Simulation summary

Compound  Space group  Case  Functional  ΔH_f [eV atom⁻¹]  experimental value
palladium silicide  I4/mmm, #139  -  r2SCAN meta-GGA  -0.63  Pd2Si (P-62m): formation enthalpy -240 kJ/mol (298 K)
cubic BaFeO3  Pm-3m  spins ferromagnetic  DFT (PBE)  -1.87  -